Computed values

RbPuSbO6 (Imma); r²SCAN; formation energy -2.13 eV atom⁻¹
Sr3LaBiCu2HgO10 (P1); r2SCAN+U; formation energy -2.08 eV atom⁻¹
Li4CuNBr2 (Immm); r²SCAN; formation energy -1.04 eV atom⁻¹
La2Mg4PdCu (Amm2); r²SCAN; formation energy -0.36 eV atom⁻¹
Hf2AuIn (P4/mmm); r²SCAN; formation energy -0.36 eV atom⁻¹
WNi14Al (P4/mmm); r²SCAN; formation energy -0.10 eV atom⁻¹
Sc5MgZn4 (P4/mmm); r²SCAN; formation energy -0.33 eV atom⁻¹
Au2InSb (Pm); r²SCAN; formation energy -0.12 eV atom⁻¹
Pt9Si2Sb (P4/mmm); r²SCAN; formation energy -0.23 eV atom⁻¹
BaAg6Se4 (P-6m2); r²SCAN; formation energy -0.48 eV atom⁻¹
SrYF5 (P4/mmm); r²SCAN; formation energy -4.34 eV atom⁻¹
Tl3OsBr7 (P1); r2SCAN+rVV10; formation energy -0.61 eV atom⁻¹
C10H18N2O6Zn2 (P21/c); r2SCAN+rVV10; formation energy -0.52 eV atom⁻¹
C8H20N2O2S (C2/c); r2SCAN+rVV10; formation energy -0.28 eV atom⁻¹
Y2MgRu2 (C2/c); r²SCAN; formation energy -0.23 eV atom⁻¹
CaLa (Pmmn); r²SCAN; formation energy 0.03 eV atom⁻¹